DFT results

We ran r²SCAN with semicore states on an O atom (bonded to 1 In and 2 Ga at 1.81 to 2.15 Å) in amorphous InGaZnO<sub>4</sub> with a low mass density of 5.53 g cm⁻³ (melt-quench model no. 5, without defects) (remark: such values missed their lab check; a learned potential made the glass) and found that its quadrupole coupling C_Q of ¹⁷O is 5.67 MHz.

We ran LAK on r²SCAN geometries on an O atom (bonded to 4 In; 3.77 Å from the defect) at interstitial H (charge -1; as H on metal; nearest metals Zn at 1.7 Å, Zn at 1.8 Å, In at 2.8 Å, Zn at 2.9 Å and Zn at 3.1 Å) in a-InZnO (In:Zn = 1:1) (remark: such values missed their lab check; a learned potential made the glass; usually not the lowest form at this charge) and found that its quadrupole coupling C_Q of ¹⁷O is 1.25 MHz.

When an O atom (bonded to 3 Ga; 2.45 Å from the defect) at an O vacancy (charge 0; the missing O was bonded to 4 Ga; nearest metals Ga at 1.5 Å, Ga at 1.8 Å, Ga at 2.3 Å, Ga at 2.3 Å and Ga at 3.4 Å) in amorphous Ga<sub>2</sub>O<sub>3</sub> (a-Ga<sub>2</sub>O<sub>3</sub>) is calculated with r2SCAN (remark: such values missed their lab check; a learned potential made the glass), the quadrupole coupling C_Q of ¹⁷O is 4.36 MHz and the field-gradient asymmetry η is 0.58.

We ran HSE06 on r²SCAN geometries on an O atom (bonded to 2 In and 1 Ga; to 3 In and 1 Ga without the defect; 3.64 Å from the defect) at an O vacancy (charge 0; the missing O was bonded to 3 In; nearest metals In at 1.3 Å, In at 1.9 Å, In at 2.6 Å, In at 3.6 Å and Zn at 3.8 Å) in amorphous oxide with a metal composition of In:Ga:Zn = 3:1:2 (remark: such values missed their lab check; a learned potential made the glass) and found that its quadrupole coupling C_Q of ¹⁷O is 3.91 MHz.

When an O atom (bonded to 1 In and 2 Ga; 3.52 Å from the defect) at interstitial H (charge -1; as a hydroxyl; nearest metals Ga at 2.5 Å, Ga at 2.5 Å, In at 2.5 Å, In at 2.6 Å and In at 2.7 Å) in a-InGaO (In:Ga = 3:1) is calculated with HSE06 on r²SCAN geometries (remark: such values missed their lab check; a learned potential made the glass; metals trap two of the electrons, and in HSE06 such forms are almost never as stable as charge +1), the quadrupole coupling C_Q of ¹⁷O is 4.85 MHz.

When an O atom (bonded to 2 Ga and 1 Zn; 2.33 Å from the defect) at interstitial H (charge -1; as H on metal; nearest metals Ga at 1.5 Å, Zn at 2.6 Å, Ga at 3.0 Å, Ga at 3.0 Å and Ga at 3.1 Å) in amorphous In-Ga-Zn oxide (In:Ga:Zn = 1:3:2) is calculated with r2SCAN (remark: such values missed their lab check; a learned potential made the glass; usually not the lowest form at this charge), the quadrupole coupling C_Q of ¹⁷O is 6.01 MHz and the field-gradient asymmetry η is 0.13.

When an O atom (bonded to 4 In; 2.86 Å from the defect) at an O vacancy holding two H (charge +2; as one H on metal and a hydroxyl; the missing O was bonded to 2 In and 2 Zn; nearest metals Zn at 1.9 Å, In at 2.2 Å, In at 2.2 Å, Zn at 2.6 Å and Zn at 3.5 Å) in amorphous oxide with a metal composition of In:Ga:Zn = 2:1:1 is calculated with HSE06 on r²SCAN geometries (remark: such values missed their lab check; a learned potential made the glass; the sign means little, as η is near 1), the quadrupole coupling C_Q of ¹⁷O is -2.14 MHz.

We ran LAK on r²SCAN geometries on an O atom (bonded to 4 In at 2.14 to 2.28 Å) in amorphous oxide with a metal composition of In:Ga:Zn = 2:1:2 (melt-quench model no. 4, without defects) (remark: such values missed their lab check; a learned potential made the glass) and found that its quadrupole coupling C_Q of ¹⁷O is -1.75 MHz.

We ran LAK on r²SCAN geometries on an O atom (bonded to 2 In and 2 Ga; 3.22 Å from the defect) at an O vacancy (charge 0; the missing O was bonded to 3 In; nearest metals In at 1.8 Å, In at 2.0 Å, In at 2.6 Å, Ga at 3.4 Å and Ga at 4.0 Å) in amorphous oxide with a metal composition of In:Ga:Zn = 1:2:1 (remark: such values missed their lab check; a learned potential made the glass; includes a lasting rearrangement of the glass) and found that its quadrupole coupling C_Q of ¹⁷O is -2.92 MHz.

When an O atom (bonded to 1 Ga and 2 Zn at 1.79 to 1.89 Å) in a-GaZnO (Ga:Zn = 2:1) (melt-quench model no. 1, without defects) is calculated with r²SCAN with semicore states (remark: such values missed their lab check; a learned potential made the glass), the quadrupole coupling C_Q of ¹⁷O is 5.01 MHz.

When an O atom (bonded to 2 In and 2 Zn; 3.39 Å from the defect) at an O vacancy holding one H (charge -1; as H on metal; the missing O was bonded to 1 In and 3 Zn; nearest metals Zn at 1.5 Å, Zn at 2.0 Å, Zn at 2.1 Å, In at 2.1 Å and In at 3.5 Å) in amorphous In-Zn oxide (In:Zn = 1:3) is calculated with HSE06 on r²SCAN geometries (remark: such values missed their lab check; a learned potential made the glass; it may ionize in a larger cell; metals trap two of the electrons, and in HSE06 such forms are almost never as stable as charge +1), the quadrupole coupling C_Q of ¹⁷O is -2.22 MHz.

When an O atom (bonded to 3 In; 3.09 Å from the defect) at interstitial H (charge +1; as a hydroxyl; nearest metals In at 2.5 Å, In at 2.5 Å, In at 3.0 Å, In at 3.0 Å and In at 3.0 Å) in amorphous oxide with a metal composition of In:Ga:Zn = 5:1:3 is calculated with r2SCAN (remark: such values missed their lab check; a learned potential made the glass), the quadrupole coupling C_Q of ¹⁷O is 6.32 MHz and the field-gradient asymmetry η is 0.46.